DFT results

crystal, space group, theory, result
lithium nickel bromide (Li₂NiBr₄), Cmmm, r2SCAN+U shifted to the HSE06 gap, static refractive index n(0) 1.90; ε∞ 3.60; refractive index at a wavelength of 589 nm 1.95; long-wavelength refractive-index anisotropy 0.036; Δn(589 nm) 0.043; Abbe coefficient 25
ordered Mg₀.₅Cd₀.₅Se, Pmc2₁, r2SCAN+rVV10 shifted to the HSE06 gap, static refractive index n(0) 2.26; ε∞ 5.11; refractive index at a wavelength of 589 nm 2.40; long-wavelength refractive-index anisotropy 0.013; Δn(589 nm) 0.013; direct optical absorption onset E_onset at 1 μm⁻¹ 2.62 eV